According to LAK on r2SCAN geometries, a Zn atom (bonded to 4 O; 2.76 Å from the defect) at interstitial H (charge -1; as a hydroxyl; nearest metals Ga at 2.3 Å, Zn at 2.4 Å, Ga at 2.6 Å, Ga at 2.7 Å and Zn at 2.8 Å) in amorphous Ga-Zn-O with Ga:Zn = 1:2 (remark: such values missed their lab check; a learned potential made the glass; it may ionize in a larger cell; metals trap two of the electrons, and in HSE06 such forms are almost never as stable as charge +1) has a quadrupole coupling C_Q of ⁶⁷Zn of -7.1 MHz. At the HSE06 on r2SCAN geometries level, a Zn atom (bonded to 5 O at 1.94 to 2.38 Å) in amorphous Ga-Zn oxide (Ga:Zn = 1:1) (defect-free, quenched sample 8) (remark: such values missed their lab check; a learned potential made the glass) shows a quadrupole coupling C_Q of ⁶⁷Zn of 12.5 MHz. According to HSE06 on r2SCAN geometries, a Zn atom (bonded to 4 O and 1 H; to 4 O without the defect; 1.84 Å from the defect) at an O vacancy with one H 3.4 Å away (charge -1; as H on metal; the missing O was bonded to 2 Ga and 2 Zn; the metals nearest to the vacant site are Zn at 1.3 Å, Zn at 1.6 Å, Ga at 2.3 Å, In at 2.8 Å and Ga at 3.2 Å) in InGaZnO4 quenched into the amorphous state at 3 K ps⁻¹ (remark: such values missed their lab check; a learned potential made the glass; it may ionize in a larger cell; metals trap two of the electrons, and in HSE06 such forms are almost never as stable as charge +1) has a quadrupole coupling C_Q of ⁶⁷Zn of -10.5 MHz. At the r2SCAN level, a Zn atom (bonded to 4 O at 1.92 to 2.04 Å) (the highest in coupling of 3 such) in a-InGaZnO (In:Ga:Zn = 5:1:3) (pristine, quenched model 5) (remark: such values missed their lab check; a learned potential made the glass) shows a quadrupole coupling C_Q of ⁶⁷Zn of 32.7 MHz and a field-gradient asymmetry η of 0.34. At the LAK on r2SCAN geometries level, a Zn atom (bonded to 4 O; 3.72 Å from the defect) at an O vacancy with two H 4.3 Å away (charge 0; as two H on metals; the missing O was bonded to 4 In; the metals nearest to the vacant site are In at 2.2 Å, In at 2.7 Å, In at 2.7 Å, In at 2.9 Å and Zn at 3.0 Å) in amorphous In-Zn oxide (In:Zn = 1:2) (remark: such values missed their lab check; a learned potential made the glass; includes a lasting rearrangement of the glass) shows a quadrupole coupling C_Q of ⁶⁷Zn of 11.1 MHz. According to HSE06 on r2SCAN geometries, a Zn atom (with a share of the trapped electrons; neighbours O at 1.96 and 1.98 Å; H at 2.00 Å; nearest metal Ga at 2.47 Å; 1.53 Å from the defect) at an O vacancy holding one H (charge -1; as H on metal; the missing O was bonded to 1 In, 1 Ga and 1 Zn; nearest metals Zn at 1.5 Å, Ga at 1.8 Å, In at 2.0 Å, Ga at 2.7 Å and Zn at 3.5 Å) in a-InGaZnO (In:Ga:Zn = 2:1:1) (remark: such values missed their lab check; a learned potential made the glass; the structure isn't a minimum in HSE06; it may ionize in a larger cell; metals trap two of the electrons, and in HSE06 such forms are almost never as stable as charge +1) has a quadrupole coupling C_Q of ⁶⁷Zn of 43.3 MHz and a field-gradient asymmetry η of 0.39. At the LAK on r2SCAN geometries level, a Zn atom (bonded to 4 O; 2.84 Å from the defect) at an O vacancy with one H 3.7 Å away (charge -1; as H on metal; the missing O was bonded to 1 In and 2 Zn; the metals nearest to the vacant site are Zn at 1.7 Å, In at 1.8 Å, Zn at 1.8 Å, Zn at 3.0 Å and In at 3.4 Å) in amorphous In-Zn-O with In:Zn = 2:1 (remark: such values missed their lab check; a learned potential made the glass; it may ionize in a larger cell; metals trap two of the electrons, and in HSE06 such forms are almost never as stable as charge +1) shows a quadrupole coupling C_Q of ⁶⁷Zn of 23.1 MHz. According to LAK on r2SCAN geometries, a Zn atom (bonded to 5 O; to 4 O without the defect; 2.48 Å from the defect) at an O vacancy with one H 2.5 Å away (charge +1; as H on metal; the missing O was bonded to 3 Ga; the metals nearest to the vacant site are Ga at 1.8 Å, Ga at 2.2 Å, Ga at 2.3 Å, Zn at 2.8 Å and Ga at 3.1 Å) in a-InGaZnO (In:Ga:Zn = 1:4:1) (remark: such values missed their lab check; a learned potential made the glass; the sign means little, as η is near 1) has a quadrupole coupling C_Q of ⁶⁷Zn of 6.9 MHz. According to LAK on r2SCAN geometries, a Zn atom (bonded to 4 O; 3.31 Å from the defect) at interstitial H (charge -1; as a hydroxyl; nearest metals Zn at 2.4 Å, Zn at 2.4 Å, Zn at 2.5 Å, Ga at 2.6 Å and Zn at 2.8 Å) in amorphous Ga-Zn-O with Ga:Zn = 1:5 (remark: such values missed their lab check; a learned potential made the glass; metals trap two of the electrons, and in HSE06 such forms are almost never as stable as charge +1) has a quadrupole coupling C_Q of ⁶⁷Zn of 19.0 MHz. At the HSE06 on r2SCAN geometries level, a Zn atom (bonded to 4 O at 1.91 to 2.09 Å) in a-InGaZnO (In:Ga:Zn = 3:1:1) (pristine, quenched model 8) (remark: such values missed their lab check; a learned potential made the glass) shows a quadrupole coupling C_Q of ⁶⁷Zn of 29.6 MHz. According to r2SCAN, a Zn atom (bonded to 4 O at 2.03 to 2.14 Å) in a-InGaZnO (In:Ga:Zn = 2:1:3) (pristine, quenched model 4) (remark: such values missed their lab check; a learned potential made the glass) has a quadrupole coupling C_Q of ⁶⁷Zn of 22.6 MHz and a field-gradient asymmetry η of 0.26. At the HSE06 on r2SCAN geometries level, a Zn atom (neighbours O at 1.93, 1.93 and 1.95 Å; H at 1.68 Å; nearest metal In at 3.15 Å; 1.68 Å from the defect) at interstitial H (charge -1; as H on metal; nearest metals Zn at 1.7 Å, In at 1.9 Å, Zn at 2.2 Å, Zn at 3.3 Å and In at 3.5 Å) in a-InGaZnO (In:Ga:Zn = 5:1:6) (remark: such values missed their lab check; a learned potential made the glass; usually not the lowest form at this charge; the sign means little, as η is near 1) shows a quadrupole coupling C_Q of ⁶⁷Zn of -13.3 MHz and a field-gradient asymmetry η of 0.95.